DFT results

formula & symmetry & functional & remark & formation energy [eV/atom] \\
\hline
Re2Se3Te & P3m1 & DFT (r2SCAN) & doubtful: it includes the strain energy of another functional's geometry & 0.0 \\